DFT results

crystal & system & functional & remark & result \\
\hline
Mg+Ta co-substituted HfO$_{2}$ with the tetragonal P42/nmc structure (cation-site fractions: 3.12% Mg, 6.25% Ta) & fully relaxed Hf$_{29}$Ta$_{2}$MgO$_{64}$ supercell, one special quasi-random structure & PBEsol & not checked against measurements; the tetragonal cell is distorted, and is tetragonal only on average; the cell is held, and may deform if free & ε$_{∞}$ (mean) 5.17 \\
Si(100)-(2×1):H with one H bonded to each Si of every dimer & band of the Mo-N stretch of N bonded to two C and Mo (mixed with the skeletal bend at Mo bonded to three N and Si; symmetric N-C stretch of CH3 bonded to N; one mode per cell) at the reacting site after the step Si-H* + Mo(NtBu)2(NMe2)2 → Si-Mo(NtBu)2(NMe2)* + HNMe2, cell area 1.2 nm² & r²SCAN+rVV10 & the product may have lower forms & mean internuclear distance r of the bonds taking part in the stretch 1.950 Å; bond-parallel Cartesian force constant k$_{∥}$ between the two bonded atoms 19.8 eV/Å²; contribution of the assigned motion to the band 33 % \\
Ir(CH$_{2}$CHCH)/IrSi(011) (b < a < c setting, Si-terminated) with 15.3 Si/nm² preadsorbed & surface cell area 1.57 nm² & RPBE//rev-vdW-DF2 & the same calculation in rev-vdW-DF2 missed its lab check on clean surfaces; the surface itself rearranges; the layer is metastable; it binds differently on the clean surface & change in E$_{ads}$ with respect to the pristine surface (positive = less strongly bound) -1.89 eV \\
amorphous Al2O3 on amorphous In3GaZn2O8 & O atom (bonded to 2 Al at 1.74 to 1.78 Å with an angle of 121°; 2.4 Å from the defect's centre; 0.4 Å into the amorphous In3GaZn2O8 from the interface) at C on O's site with added H (charge +5; 0.7 Å into the amorphous In3GaZn2O8 from the interface) in a stack & PBEsol ΔSCF on HSE06 geometries & atoms' shifts narrowly missed their lab check; one small model of the interface; includes a wider rearrangement of the stack; an unsure alignment; atoms move off their sites & ΔBE(O 1s) vs. the interior mean of defect-free amorphous In$_{3}$GaZn$_{2}$O$_{8}$ 0.02 eV; initial-state O 1s CLS vs. the mean line of the defect-free a-In$_{3}$GaZn$_{2}$O$_{8}$ interior -1.00 eV; final-state shift ΔE$_{FS}$(O 1s) vs. the mean line inside a-In$_{3}$GaZn$_{2}$O$_{8}$ without the defect 1.02 eV \\